Simulation summary

## vertical MgCl2/CdPSe3 heterostructure of monolayers
HSE06 with r²SCAN's spin-orbit shift results
theoretical energy gap of CdPSe3: 2.37 eV
theoretical energy gap of MgCl2: 7.44 eV

## vertical InOBr/phosphorene heterostructure of monolayers
HSE06 with r²SCAN's spin-orbit shift results
theoretical energy gap of phosphorene: 1.55 eV
theoretical energy gap of InOBr: 3.65 eV

## vertical LaOCl/PtTe2 heterostructure of monolayers
HSE06 with r²SCAN's spin-orbit shift results
theoretical energy gap of PtTe2: 0.646 eV
theoretical energy gap of LaOCl: 5.90 eV

## PtTeS on BiClTe
HSE06 with r²SCAN's spin-orbit shift results
theoretical energy gap of BiClTe: 1.54 eV
theoretical energy gap of PtTeS: 1.23 eV

## vertical ZrSe2/SnS2 heterostructure of monolayers
HSE06 with r²SCAN's spin-orbit shift results
theoretical energy gap of SnS2: 2.46 eV
theoretical energy gap of ZrSe2: 1.08 eV

## vertical LaOCl/SnS2 heterostructure of monolayers
HSE06 with r²SCAN's spin-orbit shift results
theoretical energy gap of SnS2: 2.46 eV
theoretical energy gap of LaOCl: 5.90 eV

## vertical GeI2/CdI2 heterostructure of monolayers
HSE06 with r²SCAN's spin-orbit shift results
theoretical energy gap of CdI2: 3.12 eV
theoretical energy gap of GeI2: 2.66 eV

## vertical SnSe2/BiBrTe heterostructure of monolayers
HSE06 with r²SCAN's spin-orbit shift results
theoretical energy gap of BiBrTe: 1.41 eV
theoretical energy gap of SnSe2: 1.45 eV